formula, symmetry, functional, remark, result
ordered BaS0.8Se0.2, C2/m, GGA-PBEsol, -, hole mass (harmonic mean over directions) 0.552 m_e; shear modulus (Hill average) 25.25 GPa; Young's modulus (Hill average) 63.82 GPa; Poisson's ratio (Hill average) 0.264; longitudinal speed of sound in a polycrystal 4.144 km/s
CdCu2GeS2Te2, Fmm2, PET-OMat-S (machine-learned potential), -, volume 24.6 Å³/atom
VGeSb, I4mm, N12, without LO-TO splitting, highest zone-center phonon frequency 235 cm-1
fluorite-type Sn2Pt, -, WC, -, density of states within about 0.2 eV of the Fermi level 0.348 states/eV per atom; mean Fermi velocity 8.992 10⁵ m/s